According to r²SCAN, Hf₅CuSb₃ (space group P6₃/mcm) has a volume per atom of 20.0 Å3/atom.

According to r²SCAN, Sc₂NS (space group Fd3̄m) has a volume per atom of 14.3 Å3/atom.

According to r2SCAN+rVV10, La(CO₃)(NO₃) (space group P6̄m2) has a volume per atom of 11.6 Å3/atom.

According to PBEsol, Zr₆NbN₇ (space group R3̄) has a volume per atom of 11.6 Å3/atom.